DFT results

Crystal	Symmetry	Method	Mass per unit volume [g cm⁻³]	Formation energy with respect to competing phases [meV per atom]	Cohesion energy [eV per atom]	Electronic density of states at the Fermi level N(EF) [per eV per atom]
Au4BaCu9	I4/mcm	r²SCAN	11.27	42	3.78	0.30